CCSD(T)//ωB97X-D3(BJ) run on gas-phase dissociative electron attachment e⁻ + NMe2Pr → CH3NCH2CH2CH3 + CH3⁻, parent molecule: N,N-dimethylpropylamine (remark: not checked against measurements) finished: thermochemical threshold energy at 0 K = 3.21 eV
ωB97X-D3(BJ) run on gas-phase reaction Ru(tmm)(CO)2 + SiH3NHSiH3 → RuH(N(SiH3)2)(tmm)(CO)2, second reactant: a molecular model of an imide bridge; surface modeled: silicon nitride; tmm: trimethylenemethane finished: Hirshfeld charge on the Ru in the first reactant = 0.34 e, H-N distance (reacting bond in the second reactant) = 1.01 Å, H-N Mayer bond order (reacting bond in the second reactant) = 0.91
rev-vdW-DF2//r²SCAN+rVV10 run on fluorinated monoclinic ZrO2(-111), with 18.0 F per nm², reaction Zr* + TMEDA(g) → Zr(TMEDA)* (TMEDA = tetramethylethylenediamine) at a top Zr atom (originally bonded to already come out onto the surface, 6.4 Å from its site, and has 6 F), in a rebuilt form of the surface, 1.33 nm² cell (remark: not checked against measurements; the surface has many rebuilt forms, and lower ones may exist; the surface is metastable, as it has a lower form) finished: reaction energy of the ligand's uptake = -2.17 eV
r²SCAN + a Boltzmann size-effect model run on half-Heusler BiNiMg, (110) single crystal, transport along [1-10], fully diffuse surface scattering (p = 0) (remark: not checked against measurements; its bulk resistivity comes from a calculation that missed its lab check) finished: square-wire resistivity at 295 K (5 nm wide) = 33.7 μΩ cm, square-wire resistivity at 295 K (10 nm wide) = 21.4 μΩ cm, square-wire resistivity at 295 K (20 nm wide) = 15.3 μΩ cm